{"formula": "ordered Hf0.75Zr0.25N", "sg": "Cmmm", "xc": "PET-MAD-S 1.6 (machine-learned potential)", "lowest zone-center optical phonon frequency (negative if imaginary) [cm⁻¹]": 108.0}